First-principles data

Q: What does r²SCAN with HSE06 band edges give for a N-on-O substitution in rhombohedral TiBaO$_3$ (space group R3m, #160) (under the most favourable growth conditions for the dopant, Δμ_N = -1.03 eV and Δμ_O = -4.12 eV relative to the elemental phases) (remark: an unsure finite-size correction; not checked against measurements)?
A: The defect formation energy at the valence band maximum (q = +5) is -3.93 eV.

Task: estimate the LC-ωPBE-D3(BJ)/SMD//B3LYP-D4 with no outer waters result for the aqueous conversion of [Mn(C2H7NO)2(H2O)2]²⁺ (distorted octahedral, sextet, ligand bound by 2 alcohol OH and 2 amine N, protonated at coordinated alcohol O ×2) to [Mn(C2H7NO)2(H2O)3]²⁺ (octahedral, sextet, ligand bound by 1 alcohol OH and 2 amine N, protonated at alcohol O and coordinated alcohol O) (balanced by liquid water; ligand, in any protonation state: ethanolamine) (remark: not checked against measurements).
Answer: standard Gibbs energy change at 25 °C 20.5 kJ mol⁻¹

Task: estimate the DFT-HSE06 result for H interstitial (H_i) near the interface, o-HfO$_2$(100) on a-SiO$_2$ (1.0 Å from interface 2 in a-SiO$_2$, bonded to 1 O for q = +1 and to 1 Hf + 1 Si for q = -1) (remark: one site in one model; a metastable level; the H stays a proton, with its electrons on the stack's own atoms; this method missed its lab check; includes rebonding).
Answer: vertical transition level ε$_v$(0 → +1) above the orthorhombic HfO$_2$ valence band maximum 3.74 eV, Franck-Condon relaxation energy in charge state +1 after the vertical transition from 0 1.76 eV and mass-weighted structural difference between the equilibrium geometries in charge states +1 and 0 6.9 amu^½ Å

Q: What does DFT-HSE06 give for Zn on Ga's site next to a vacancy of Ga in wurtzite GaN (space group P63mc) (charge -1, spin 3/2, about C1 symmetry, nucleus: Ga with 4 N at 1.93 to 1.95 Å, 3.86 Å from the atom with the most spin) (remark: the isotropic part lacks core polarization)?
A: The ⁶⁹Ga isotropic hyperfine coupling is -33.1 MHz and the axial hyperfine coupling constant b of ⁶⁹Ga (with A∥ = a + 2b) is -0.41 MHz.

Task: estimate the rev-vdW-DF2//r²SCAN+rVV10 result for the etch step *AlF + *N + HF(g) + H2O(g) → *AlF-F + *N-H + H2O(g), where F is shared with Al (HF splitting its H-F bond over AlF and N, with H2O as the proton's relay) on F/H-terminated AlN(10$\bar{1}$0) (one F per surface Al, one H per surface N) (in-plane cell area of 0.93 nm²) (remark: not checked against measurements).
Answer: E(slab with both reactants co-adsorbed) − E(slab) − ΣE(isolated molecules) -1.11 eV, relative energy of the separated products (separated reactants = 0) 1.53 eV, reaction energy ΔE at the most favourable site found (isolated reactants to isolated products) 0.17 eV and energy change on forming the adsorbed products from the separated reactants 0.93 eV

Task: estimate the harmonic transition-state theory on RPBE//rev-vdW-DF2 result for Ru(acac)3(ads) → Ru(CH$_3$C(O)CHC(CH$_2$)O)(acac)2(ads) + H(ads) on CH$_3$-precovered Ru(0001) (5.0 CH$_3$/nm²) (1.59 nm² cell, acac: acetylacetonate) (remark: may be too fast, as any rise to the separated fragments isn't counted; the reactant is unbound in this method, so this means little).
Answer: log10(k$_1$/s⁻¹), forward step, T = 200 °C 11.0, log10(k$_1$/s⁻¹), forward step, T = 300 °C 11.4 and log10(k$_1$/s⁻¹), forward step, T = 400 °C 11.6

Task: estimate the r²SCAN+rVV10 result for the band of the O-H stretch of weakly hydrogen-bonded OH bonded to Si (the lower in wavenumber of 2 such; one mode per cell) at the reacting site after the step Mg-O-H* + HfCl4 → Mg-O-HfCl3* + HCl (earlier: MgCp2 binds at O-H and loses Cp as CpH, then H2O replaces the grafted group's Cp with OH, releasing CpH) on low-cristobalite SiO$_2$(101) (single-silanol coverage: 4.9 nm⁻²) (simulation cell of 1.6 nm²) (remark: not checked against measurements; the product may have lower forms).
Answer: IR intensity per cell with the field normal to the surface 200 km/mol

Q: What does rev-vdW-DF2 give for cyclo[CCHCHCHCH] ligand loss from Ti(cyclo[CCHCHCHCH])Cl$_3$* to give TiCl$_3$* and cyclo[CCHCHCHCH]* on Si/Ti-terminated Ti$_5$Si$_3$(0001) (remark: this method puts whole depositions too far uphill; a bond is so stretched that an adsorbate may be little more than its pieces; the program warned about an electronic state)?
A: The reaction energy with each species adsorbed separately is -0.47 eV.